Calculated properties

Task: estimate the rev-vdW-DF2//r2SCAN+rVV10 result for the reaction Si-H* + InMe3 → Si-InMe2* + CH4 (ligand exchange on a hydrogen-ended surface) on hydrogen-terminated Si(111) surface with one H atom bonded to each topmost Si (lateral cell size 1.15 nm²) (remark: not checked against measurements).
Answer: adsorption energy before reaction (negative if bound) -0.43 eV, reaction energy (from the separated reactants to the separated products) -1.23 eV, reaction energy (from the separated reactants to the adsorbed products, before desorption) -1.38 eV and desorption energy of the gaseous product 0.15 eV

Q: What does HSE06-D3(BJ)//r2SCAN+rVV10 give for the etch step (*O)SiF3 + CF2(g) → SiF3-CF2-*O (CF2 inserting into the Si-O back bond; once the site has reacted with 1 HF) on amorphous SiO2 with 4.1 F per nm² (at a site with one Si that starts bonded to F at 1.56, F at 1.57, F at 1.57 and O at 1.61 Å, whose 1.61 Å bond breaks, 1.45 nm² cell) (remark: not checked against measurements; one patch of a glass that a learned potential made; one site of one small amorphous model; the surface is metastable, as it has a lower form)?
A: The adsorption energy before reaction (negative if bound) is -0.17 eV and the reaction energy (from the separated reactants to the product) is -0.98 eV.